Simulation summary

When orthorhombic Rb5H4Cl (Immm) is calculated with r2SCAN+D4 (remark: doubtful), the harmonic mean of the directional hole effective masses is 1.720 mₑ.